RPBE//rev-vdW-DF2 predicts that HBr adsorbed on the Br-precovered (8.6 nm⁻²), Al/Sc-terminated Al₃Sc(111) surface (simulation cell of 1.16 nm² in the surface plane) (remark: the same calculation in rev-vdW-DF2 missed its lab check on clean surfaces) has a binding energy to the surface (negative if bound) of 0.08 eV.
rev-vdW-DF2 gives HCHO on CH₂CHCH₂/Mo(110) at a precoverage of 2.7 CH₂CHCH₂/nm² (simulation cell of 1.12 nm² in the surface plane) (remark: this method missed its lab check on clean surfaces) a binding energy to the surface (negative if bound) of -2.20 eV and a ΔΔE_ads vs. clean surface (positive = weaker binding) of 0.19 eV.
optB88-vdW//rev-vdW-DF2 gives TiI₄ on Si-terminated C54 TiSi₂(111) with 17.6 preadsorbed H atoms per nm² (simulation cell of 1.36 nm² in the surface plane) (remark: the same calculation in rev-vdW-DF2 missed its lab check on clean surfaces; the surface itself rearranges; it may split as it lands; the layer has a lower arrangement that the search missed; the search may have missed a lower arrangement of the layer; may include a further rebuilding of the surface) a binding energy to the surface (negative if bound) of -0.76 eV.
ωB97M-V//r2SCAN+rVV10 predicts that SiMe3Cl adsorbed on Ge(100)-(2×1), with one SH and one H on each dimer, and every SH on the same side of the row (associative (non-dissociative) adsorption at 0.78 nm⁻²) (remark: not checked against measurements) has a ΔE_ads (negative means binding) of -0.43 eV.
RPBE//rev-vdW-DF2 gives H₂O on Ru(0001) with 0.6 p-cymene nm⁻² preadsorbed (1.59 nm² cell, cymene: p-cymene) (remark: the same calculation in rev-vdW-DF2 missed its lab check on clean surfaces) a binding energy to the surface (negative if bound) of -0.11 eV.
RPBE//rev-vdW-DF2 gives SiHCl₃/NiSi(111) (Ni/Si termination, Cp precoverage 1.9 nm⁻²) (simulation cell of 1.54 nm² in the surface plane) (remark: the same calculation in rev-vdW-DF2 missed its lab check on clean surfaces) a binding energy to the surface (negative if bound) of 0.14 eV.
RPBE//rev-vdW-DF2 gives MoF5 adsorbed on Si-terminated Mo3Si(110) precovered with 7.4 Cl per nm² (1.35 nm² cell) (remark: the same calculation in rev-vdW-DF2 missed its lab check on clean surfaces; the layer rearranges into a higher form than its reference, and a lower one may exist; it may split as it lands) a binding energy to the surface (negative if bound) of 1.13 eV.
rev-vdW-DF2 gives SiCl2I2 adsorbed on Co/Si-terminated CoSi2(110) (remark: this method missed its lab check) a binding energy to the surface (negative if bound) of -1.00 eV and a formation energy with HCl(g), SiH₄(g), HI(g) and H₂(g) as reference species of -3.86 eV.
r2SCAN+rVV10 gives MgCp2 adsorbed on bare RuAl(110) (associative (non-dissociative) adsorption at 1.00 nm⁻²) (remark: this method missed its lab check; partly dissociated, with a bond stretched by over 18%; at best metastable, as a reacted form is lower in r2SCAN+rVV10) a ΔE_ads (negative means binding) of -2.15 eV.
optB88-vdW//rev-vdW-DF2 gives Al(CH3)ClI adsorbed on Al/Cu-terminated η2-CuAl(001) (axes b < c < a) (remark: the same calculation in rev-vdW-DF2 missed its lab check) a binding energy to the surface (negative if bound) of -2.21 eV and a ΔE_form, energy zero set by solid Al and CH₄, HCl, HI and H₂ gases of -3.85 eV.
optB88-vdW//rev-vdW-DF2 gives AlCl3 adsorbed on Al-terminated NiAl(100) (remark: the same calculation in rev-vdW-DF2 missed its lab check) a binding energy to the surface (negative if bound) of -2.80 eV and a reaction energy of formation from solid aluminum, gaseous HCl and gaseous H₂ of -6.09 eV.
RPBE//rev-vdW-DF2 gives CO on the (111) surface of rhodium precovered with 11.9 oxygen atoms per nm² (simulation cell of 1.01 nm² in the surface plane) (remark: the same calculation in rev-vdW-DF2 missed its lab check on clean surfaces) a binding energy to the surface (negative if bound) of -1.04 eV and a ΔΔE_ads vs. clean surface (positive = weaker binding) of 0.55 eV.
rev-vdW-DF2//r2SCAN+rVV10 predicts that WCl₅ on a-Al₂O₃ with 7.2 F per nm² (associative (non-dissociative) adsorption at 0.90 nm⁻²) (remark: not checked against measurements; partly dissociated, with a bond stretched by over 18%; one small patch, and a learned potential made the glass; the surface is metastable, as it has a lower form; a bond of the surface opens) has a ΔE_ads (negative means binding) of -1.81 eV.
RPBE//rev-vdW-DF2 predicts that the HF adsorbate on a tetragonal WSi₂(112) slab with Si termination and a pre-existing F adlayer of 14.5 atoms nm⁻² (simulation cell of 1.24 nm² in the surface plane) (remark: the same calculation in rev-vdW-DF2 missed its lab check on clean surfaces; the surface itself rearranges; the layer rearranges into a lower form than its reference; the layer has a lower arrangement that the search missed; may include a further rebuilding of the surface) has a binding energy to the surface (negative if bound) of -0.05 eV and a ΔΔE_ads vs. clean surface (positive = weaker binding) of 0.03 eV.
rev-vdW-DF2 predicts that Al(C2H5)3 adsorbed on Al-terminated θ-CuAl2(001) precovered with 2.2 Me-amd per nm² (1.83 nm² cell, Me-amd: N,N'-dimethylacetamidinate) (remark: this method missed its lab check on clean surfaces; the surface itself rearranges; the layer has a lower arrangement that the search missed) has a binding energy to the surface (negative if bound) of -1.22 eV.
vdW-DF2 gives SOCl₂ on a (2×2)-O overlayer at fcc hollows on Ir(111), θ_O = 1/4 ML (associative (non-dissociative) adsorption at 0.98 nm⁻²) (remark: not checked against measurements; at best metastable, as a reacted form is lower in r2SCAN+rVV10) a ΔE_ads (negative means binding) of -0.60 eV.